First-principles data

tetragonal lead(II) titanate, arsenic-for-titanium substitution, each chemical potential set to the energy per atom of the pure element | rev-vdW-DF2 with HSE06 band edges (remark: not checked against measurements) | E<sub>form</sub> (E<sub>F</sub> at midgap) 6.58 eV | stable charge state q at midgap E<sub>F</sub> 1 e